DFT results

[r2SCAN] Hf₂ZnN (space group C2/m): computed E_g = 0.00 eV
[AM05] TiCr₃N₄ (space group Pm3̄m) (remark: not the ground state; doubtful: it includes the strain energy of another functional's geometry): formation energy from the elements = -0.98 eV atom⁻¹
[LDA+U] VBr2 (space group P-3m1): net spin moment = 1.00 μB/atom
[PBEsol] MgZn₂SSe₂ (space group I4̄m2): bulk modulus B_0 = 63 GPa
[r2SCAN] CaZnSbH (space group R3̄m): formation energy from the elements = -0.64 eV atom⁻¹
[PBEsol] ZnCd3STe3 (space group P3m1): bulk modulus B_0 = 44 GPa
[LDA] ordered Hg₀.₂₅Cd₀.₇₅S₀.₂₅Se₀.₇₅ (space group Cm): volume per atom = 26.8 Å^3/atom
[r2SCAN] Li₂CdSnTe₄ (space group I4̄): volume per atom = 33.4 Å^3/atom
[PBEsol+DMFT] LaYMn2Co2As4 (space group C222), on the lattice of LaYMn2Co2P4: largest long-lived d-shell local moment in the paramagnetic state = 0.386 Bohr magnetons, max. instantaneous d moment = 1.922 Bohr magnetons, quasiparticle mass enhancement = 1.328
[r2SCAN+D4] RbK2Cu3P2 (space group R-3m) (remark: doubtful): average electron effective mass = 0.40 m₀
[r2SCAN] Zr₈Co₂NiPd (space group P422): DOS within ~0.4 eV of E_F = 1.156 states/eV per atom, highest phonon frequency at q = 0 for the cell used in the calculation = 206.1 cm⁻¹, mixing energy relative to Zr₄CoNi and Zr₄CoPd in the I422 structure = -4.993 meV per atom
[GAM] TiSi₃C₄ (space group P3m1), +1.6% uniaxial strain along [1-100]: total energy per atom referenced to zero strain = 3.199 meV per atom, σ_uniaxial (tensile > 0) = 6.138 GPa